DFT results

| Formula | Theory | Remark | Bond dissociation energy at 0 K [eV] |
|---|---|---|---|
| Ga(OH) + OH dissociation channel of the isolated Ga(OH)2 molecule | CCSD(T)//ωB97X-D3(BJ) | not checked against measurements | 2.15 |
| the gas-phase dissociation Mn(MeCp) → Mn + MeCp | CCSD(T)//ωB97X-D3(BJ) | not checked against measurements | 2.46 |